[PET-OMAD-S (machine-learned potential)] Nb3W (Fm-3m, cubic): polycrystalline transverse sound velocity = 1.747 km s⁻¹, Debye characteristic temperature from elastic data = 229.2 K
[PET-OMAD-S (machine-learned potential)] ordered CuI0.5Br0.5 (P-4m2, tetragonal): polycrystalline transverse sound velocity = 1.576 km s⁻¹, Debye characteristic temperature from elastic data = 183.2 K
[PET-OMAD-S (machine-learned potential)] Ta4As3P (C2): polycrystalline transverse sound velocity = 2.793 km s⁻¹, Debye characteristic temperature from elastic data = 362.7 K
[PBEsol] Ca2MoWO8 (I-4): polycrystalline transverse sound velocity = 2.527 km s⁻¹, Debye characteristic temperature from elastic data = 360.0 K